Computed values

Task: estimate the WC result for CuLiK$_4$AsP (Cm, No. 8).
Answer: calculated bandgap 1.0 eV

Task: estimate the GGA-PBEsol result for Ni$_2$Fe$_2$Co$_3$Mn (P-4m2, No. 115) (lattice parameters set to MnCo$_3$Pt$_2$Ni$_2$ values) (remark: doubtful).
Answer: magneto-crystalline anisotropy energy per atom (positive values indicate an easy axis) -0.042 meV atom⁻¹

Q: What does MS-B86bl give for SrMg (Pm-3m, No. 221)?
A: The formation energy is 0.0 eV per atom.

Q: What does GGA-PBEsol give for Ir$_4$CoY (Cmmm, No. 65) (external pressure of 10 GPa)?
A: The volume is 15 Å3/atom.